Computed values

Q: What does vdW-DF-cx give for orthorhombic BiSbS4 (Cmc21)?
A: The theoretical band gap E_g is 0.96 eV.

Q: What does DFT (r2SCAN) give for the (10-14) surface of AlTaN2 (P63/mmc)?
A: The vacuum work function is 3.96 eV.

Q: What does r²SCAN+rVV10 give for orthorhombic Sc3RhS6 (Fdd2)?
A: The V/N is 19.9 Å³/atom.

Task: estimate the hybrid DFT (HSE06) result for GaAlSeS (P63mc).
Answer: theoretical min. direct gap 2.95 eV and theoretical electronic band gap E_g with SOC included 2.13 eV

Q: What does r²SCAN+U give for MnAs4O7 (P1)?
A: The incompressibility is 17 GPa.

Task: estimate the a learned potential, on a structure that the potential relaxed and DFT didn't result for LaLuBi7Fe7B16O48 (P-1).
Answer: equilibrium volume V_0 from ML force field relaxation only (no DFT relaxation) 10.87 Å³/atom, MLFF formation energy E_form of the MLFF-optimised structure without DFT re-optimisation -2.250 eV per atom and MLP-predicted formation energy with respect to competing phases for a structure relaxed by the MLP only, without DFT 46 meV atom⁻¹

Q: What does DFT (r2SCAN) give for triclinic Mg7PtV16O48 (P-1)?
A: The formation energy per atom is -2.58 eV per atom.

Q: What does hybrid DFT (HSE06) give for trigonal Ac2O3 (P-3m1)?
A: The formation energy per atom is -3.41 eV per atom.

Task: estimate the DFT (r2SCAN) result for the orthorhombic KLiTa4Te3(010) surface (Cmcm) (remark: on the K side of (010), nearest to Li and Te).
Answer: r2SCAN H2(g) dissociative chemisorption barrier 1.89 eV, adsorption energy ΔE_ads of H2 dissociated into neighboring fragments, calculated with r2SCAN 1.85 eV and energy of the H2 dissociation transition state with the r2SCAN functional 1.89 eV

Q: What does r²SCAN+rVV10 give for K5Bi4InSe2S8 (R-3m)?
A: The ρ_calc is 4.83 g/cc, the energy relative to competing phases is 15 meV atom⁻¹ and the cohesive energy is 3.35 eV per atom.

Task: estimate the r²SCAN+rVV10 result for tetragonal Cs3(PF6)Te (P4/mbm).
Answer: ρ_calc 3.48 g/cc, energy relative to competing phases 117 meV atom⁻¹ and cohesive energy 3.76 eV per atom

Q: What does band alignment in G0W0 (on r²SCAN's bands) give for the (001) surface of RbPb2I4Br (C2/m) (remark: about 1.5 eV less on a face of like energy)?
A: The height of the G0W0 conduction band minimum above the proton reduction level at pH 7 is 1.18 eV.